{"compound": "a-SiO2 with 4.1 F atoms/nm²", "system": "etch step (*O)SiF3 + HF(g) + HF(g) → *OH + HF(g) + SiF4(g) (HF breaking the last Si-O back bond, with a second HF as the proton's relay; once the site has reacted with 2 HF), initial d(Si-F) = 1.56, 1.57, 1.57 Å and d(Si-O) = 1.60 Å at the reacting Si, 1.60 Å bond broken, cell area 1.45 nm²", "method": "HSE06-D3(BJ)//r²SCAN+rVV10 with a CCSD(T) cluster correction", "remark": "r2SCAN+rVV10 missed its lab check on barriers; one patch of a glass that a learned potential made; one site of one small amorphous model; the surface is metastable, as it has a lower form", "activation energy from the adsorbed state [eV]": 1.55, "barrier height relative to the separated reactants [eV]": 0.66, "reverse barrier from the adsorbed products [eV]": 1.12}
{"compound": "slab of Ge(100)-(2×1) with one SH and one H bonded to every dimer, SH lining one side of the row and H the other", "system": "etch step (*Ge)2(*GeH)Ge(SH) + HF(g) → (*Ge)2(*GeH)GeF + H2S(g) (HF replacing SH), the Ge whose 2.27 Å bond is severed, initially bonded to S (2.27 Å) and Ge (2.45, 2.46, 2.51 Å), simulation cell of 1.28 nm²", "method": "rev-vdW-DF2//r²SCAN+rVV10", "remark": "r2SCAN+rVV10 missed its lab check on barriers", "activation energy from the adsorbed state [eV]": 1.03, "barrier height relative to the separated reactants [eV]": 0.58, "reverse barrier from the adsorbed products [eV]": 0.65}